Simulation summary

Crystal, Symmetry, System, Method, Remark, Result
triclinic CsAg₃F₆, "P1, no. 1", "neutral Agᵢ center, 30-atom supercell", N12, doubtful, total magnetization of the cell 0.002 μB; largest local spin magnetic moment μ_spin 0.001 μB
trigonal ScIn₂N₃, "P-3m1, no. 164", "Mg_Sc center, substitution level 1/4", DFT (r2SCAN), doubtful, total magnetization of the cell 0.249 μB; largest local spin magnetic moment μ_spin 0.042 μB
rhombohedral Sr₃V₂O₈, "R-3m, no. 166", "Cu_V center, substitution level 1/4", DFT-LDA, "doubtful: the moment doesn't fit the electron count, so bands are partly filled on this k-mesh", total magnetization of the cell 1.792 μB; largest local spin magnetic moment μ_spin 0.585 μB
MgCd3Hg3S7, P1, "Cu substituting for Cd (site 1 of 3), 1 in 6", DFT-LDA, doubtful, total magnetization of the cell 0.497 μB; largest local spin magnetic moment μ_spin 0.135 μB
tetragonal K₃InBr₄, "I4/mmm, no. 139", "neutral V_In center, 32-atom supercell", BEEF-vdW, "doubtful: the moment doesn't fit the electron count, so bands are partly filled on this k-mesh", total magnetization of the cell 0.619 μB; largest local spin magnetic moment μ_spin 0.209 μB
cubic UAgCu₄, "F-43m, no. 216", "Hf_U center, substitution level 1/4", hybrid DFT (HSE06), not the ground state, total magnetization of the cell 6.585 μB; largest local spin magnetic moment μ_spin 1.980 μB
SrPdF6, R-3m, "S substituting for F, 1 in 24", DFT (r2SCAN), -, total magnetization of the cell 1 μB; largest local spin magnetic moment μ_spin 0.605 μB
In7AlAs3Sb5, P3m1, "neutral Sb interstitial, 48-atom cell", r2SCAN+D4, doubtful, total magnetization of the cell 0.469 μB; largest local spin magnetic moment μ_spin 0.090 μB
hexagonal Ca₃BPO₃, "P6₃/mmc, no. 194", "Ge_B center, substitution level 1/6", mBEEF, -, total magnetization of the cell 1 μB; largest local spin magnetic moment μ_spin 0.221 μB
wolframite-type NiMoO₄, "P2/c, no. 13", "Co_Ni center, substitution level 1/4", DFT (r2SCAN), not the ground state, total magnetization of the cell 9 μB; largest local spin magnetic moment μ_spin 2.583 μB
wurtzite-stannite Cu₂ZnGeS₄, -, "Co_Cu center, dopant: Co, 25%", HLE17, -, total magnetization of the cell 2 μB; largest local spin magnetic moment μ_spin 1.888 μB
ramsdellite TiO₂, -, "In_Ti center, substitution level 1/8", SOGGA11, -, total magnetization of the cell 1 μB; largest local spin magnetic moment μ_spin 0.458 μB
hexagonal Mg₃BN₃, -, "Mo_Mg center (4-fold site), substitution level 1/24", DFT (r2SCAN), -, total magnetization of the cell 2 μB
tetragonal RbNbAsO₅Cl, "P4/nmm, no. 129", "neutral V_Cl center, 36-atom supercell", r2SCAN+rVV10, -, total magnetization of the cell 1 μB; largest local spin magnetic moment μ_spin 0.384 μB
orthorhombic Ag₃TaSe₂Te₂, "Cmm2, no. 35", "neutral Taᵢ center, 32-atom supercell", Hartree-Fock, -, total magnetization of the cell 3 μB; largest local spin magnetic moment μ_spin 1.713 μB
tetragonal PdZnF₄, "I-4, no. 82", "neutral V_Pd center, 24-atom supercell", DFT (r2SCAN), doubtful, total magnetization of the cell 2 μB
ScZr2Al, P4/mmm, "Mn substituting for Zr, 1 in 16", hybrid DFT (HSE06), doubtful, total magnetization of the cell 1.875 μB
monoclinic YSc₂AlN₄, "C2/m, no. 12", "neutral V_Sc center, 32-atom supercell", DFT (r2SCAN), "doubtful: the moment doesn't fit the electron count, so bands are partly filled on this k-mesh", total magnetization of the cell 2.056 μB; largest local spin magnetic moment μ_spin 0.461 μB
AlSnO3, P-31m, "Cd substituting for Al, 1 in 6", WC, -, total magnetization of the cell 1 μB; largest local spin magnetic moment μ_spin 0.131 μB
hexagonal LaSF, "P6₃/mmc, no. 194", "neutral V_S center, 24-atom supercell", DFT (r2SCAN), -, total magnetization of the cell 0.000 μB; largest local spin magnetic moment μ_spin 0.000 μB
tetragonal FrNa₂SbS₄, "I-42m, no. 121", "neutral V_Na center, 32-atom supercell", N12, -, total magnetization of the cell 0.988 μB; largest local spin magnetic moment μ_spin 0.069 μB
scheelite-type BaMoO₄, -, "Ru_Mo center, substitution level 1/8", DFT (r2SCAN), -, total magnetization of the cell 2 μB; largest local spin magnetic moment μ_spin 0.925 μB
tetragonal Ba₂RuN₂, "I4/mmm, no. 139", "neutral V_N center, 25-atom supercell", DFT (PBEsol), -, total magnetization of the cell 3 μB; largest local spin magnetic moment μ_spin 0.784 μB
TlGaF6, R-3, "neutral Ga vacancy, 32-atom cell", DFT (PBEsol), -, total magnetization of the cell 3 μB; largest local spin magnetic moment μ_spin 0.489 μB
delafossite LaCuO₂, "R-3m, no. 166", "Bi_Cu center, substitution level 1/8", BLYP, "doubtful: the moment doesn't fit the electron count, so bands are partly filled on this k-mesh", total magnetization of the cell 1.562 μB; largest local spin magnetic moment μ_spin 0.861 μB
tetragonal H₄CuBO₄Cl, "P4/n, no. 85", "neutral Cl_Cu center, 44-atom supercell", TASK, doubtful, total magnetization of the cell 4 μB
hexagonal perovskite Ba₅Ta₄O₁₅, -, "Pb_Ta center (3-fold site), substitution level 1/4", DFT (PBEsol), -, total magnetization of the cell 1 μB; largest local spin magnetic moment μ_spin 0.322 μB
triclinic Y₇RuO₁₂, "P1, no. 1", dopant pair: middle, DFT (PBEsol), -, total magnetization of the cell 2 μB; largest local spin magnetic moment μ_spin 0.755 μB
trigonal Cd₂HgSSe₂, "P3m1, no. 156", "As_Se center (next to 1 Cd and 3 Hg), substitution level 1/8", DFT (r2SCAN), "doubtful: the moment doesn't fit the electron count, so bands are partly filled on this k-mesh", total magnetization of the cell 0.556 μB; largest local spin magnetic moment μ_spin 0.137 μB
delafossite CuAlO2, R-3m, "Ti substituting for Cu, 1 in 13", TASK, -, total magnetization of the cell 3 μB; largest local spin magnetic moment μ_spin 1.452 μB
tetragonal SrCuSF, "P4/nmm, no. 129", "Se_F center, substitution level 1/8", DFT (PBEsol), doubtful, total magnetization of the cell 0.489 μB; largest local spin magnetic moment μ_spin 0.056 μB
theta-Al2O3, C2/m, "Cd substituting for Al (4-fold site), 1 in 16", DFT (r2SCAN), -, total magnetization of the cell 1 μB; largest local spin magnetic moment μ_spin 0.326 μB